Calculated properties

Formula & System & Method & Remark & Log10 of the net rate per site in s⁻¹, ignoring competing reactions (150 °C) & Log10 of the net rate per site in s⁻¹, ignoring competing reactions (250 °C) & Log10 of the net rate per site in s⁻¹, ignoring competing reactions (350 °C) \\
\hline
NH$_2$/NH-terminated amorphous Si$_3$N$_4$ (4.3 NH$_2$/nm², 4.3 NH/nm²) & reaction [C5H7O2]* + RuCpEt(CO)2 → [C5H7O2]Ru(C5H5)Et(CO)* + CO (RuCpEt(CO)2 = dicarbonyl(cyclopentadienyl)(ethyl)ruthenium) at a full inhibitor layer of acetylacetone (enol) (bound by Hacac + NH2* → C5H7O2* + NH3; 3.4 per nm²), cell footprint 1.16 nm², gas pressure set to 10 Pa & transition-state theory on rev-vdW-DF2//r²SCAN+rVV10 & not checked against measurements; an unconfirmed saddle; its edge-sharing tetrahedra may be unusually reactive; one patch of a glass that a learned potential made; the slab has a lower form; with estimated vibrations & -22.3 & -18.6 & -16.0 \\